{"formula": "MgLa2Co2", "sg": "P4/mbm", "case": "(101) face, 8.7 Å film", "xc": "rVV10", "N(E) within ~0.2 eV of EF [states/eV per atom]": 0.875}
{"formula": "Rh2CoAl", "sg": "Fm-3m", "case": "(110) face, 8.3 Å film", "xc": "hybrid DFT (HSE06)", "N(E) within ~0.2 eV of EF [states/eV per atom]": 0.220, "largest local spin magnetic moment μ_spin [μ_B]": 2.464}